Computed values

compound & space group & system & method & remark & energy of formation [eV] \\
\hline
Ge$_{3}$Si$_{2}$Sn & #25 & neutral germanium-on-tin antisite (Ge$_\text{Sn}$) (site 1 of 2), relative to the pure elements, supercell of 24 atoms & PET-OMat-S (machine-learned potential) & - & -0.26 \\
ordered Hf$_{0.75}$Zr$_{0.25}$S$_{1.25}$Te$_{0.75}$ & #6 & neutral sulfur-site vacancy (V$_\text{S}$) (site 2 of 5), relative to the pure elements, supercell of 24 atoms & HSE06+D3(BJ) & doubtful: it includes the strain energy of another functional's geometry & 4.69 \\